Computed values

Q: What does r²SCAN give for C(O)-Ti(Hf) in o-hafnia (#29) (C1-symmetric defect at the 4-fold O site, q = -2)?
A: The C-Ti bond distance at the defect site is 1.861 Å and the total magnetic moment (spin contribution) is 0 Bohr magnetons.